Computed values

Si–O bond cleavage in Si(OH)F2-OSiH3 (a cluster model of SiO2) by OH⁻ in aqueous solution, 6 extra explicit H2O, [etchant] = 1 M, associative pathway | r²SCAN-D4/SMD//B3LYP-D4 (remark: this method missed its lab check) | ΔG of the product complex vs. separated reactants (25 °C): -38.1 kJ/mol